formula & symmetry & case & theory & remark & result \\
\hline
CrHfCN & P4/mmm & on the lattice of TiHfCN & PBE & - & average nearest-neighbor distance 2.219 Å; ⟨d⟩ from the Cr site to its 6 NNs 2.228 Å \\
Li$_{2}$CdSiO$_{4}$ & C2/m & under biaxial strain of -2.4% in the (001) plane & PBEsol & - & longest Si–neighbour distance in the first coordination sphere 1.855 Å; strain perpendicular to the (001) plane 1.399 % \\
Au$_{3}$Fe & C2/m & - & PBEsol & - & calculated energy band gap 0.00 eV \\
ordered Ge$_{0.3}$Si$_{0.7}$ & Imm2 & - & rVV10 & doubtful: it includes the strain energy of another functional's geometry & E$_{form}$ 0.04 eV per atom \\